First-principles data

| formula | system | theory | remark | passivation reaction energy referenced to H₂ molecules, with the Fermi level at midgap of 4H-SiC (negative = exothermic) [eV] |
|---|---|---|---|---|
| O on C's site with added H near the interface of nitrided SiO2 on the polar faces of 4H-SiC | 3.3 Å into the 4H-SiC from interface 1, the Si face, (0001), of 4H-SiC against nitrided SiO2 | HISS | one site in one model; not checked against measurements | 0.18 |